DFT results

formula, space group, theory, remark, formation energy per atom [eV per atom]
Mg2ScSn3, "Cmmm, #65", r2SCAN+D3(BJ)-ATM, -, -0.32
HfNiAl, P-62m, DFT-PBEsol, -, -0.66
SrCoRuGe2, "I-4m2, #119", r2SCAN+rVV10, -, -0.45
Y3Pd, "Pnma, #62", mBEEF, doubtful: it includes the strain energy of another functional's geometry, -0.53